First-principles data

formula & space group & functional & formation enthalpy [eV/atom] & experiment \\
\hline
rock-salt calcium monosulfide & Fm$\bar{3}$m & HSE06+D3 & -2.49 & formation enthalpy -482 kJ/mol, or -2.5 eV/atom (cubic) \\
Ba$_{3}$BN$_{3}$ & P4/mmm & r2SCAN meta-GGA & -1.00 & - \\
SrSi$_{4}$O$_{9}$ & P321 & r2SCAN meta-GGA & -3.06 & - \\
Pt$_{7}$Ni$_{3}$Co$_{5}$ & I4mm & r2SCAN meta-GGA & -0.12 & - \\
olivine-type Mg$_{2}$SiS$_{4}$ & - & r2SCAN meta-GGA & -1.33 & - \\
Be2V2O7 & P-1 & r²SCAN+rVV10 & -2.62 & - \\
GaLa$_{6}$Te$_{5}$ & P$\bar{3}$m1 & rev-vdW-DF2 & -1.41 & - \\
CdMgSr$_{2}$As$_{2}$Se & R3m & r2SCAN meta-GGA & -1.38 & - \\
NiCo & P$\bar{6}$m2 & r2SCAN meta-GGA & 0.01 & - \\
ZrTaN & P4/nmm & r2SCAN meta-GGA & -1.30 & - \\
Bi$_{7}$IrMg$_{8}$K$_{8}$ & P4mm & r²SCAN+rVV10 & -0.49 & - \\
Mo$_{12}$Mg$_{7}$Rb$_{2}$O$_{32}$ & P$\bar{3}$m1 & r2SCAN meta-GGA & -2.34 & - \\
SrCa3Ga4Al2O12(O2) & Cm & HSE06 hybrid DFT & -2.51 & - \\
TiCu$_{2}$SrS$_{4}$ & P3$_{1}$21 & HSE06 hybrid DFT & -1.26 & - \\
LaBP$_{2}$ & I$\bar{4}$2d & HSE06+D3 & -0.81 & - \\
Hf6TaIn3C6Bi2 & P-3m1 & r²SCAN+rVV10 & -0.76 & - \\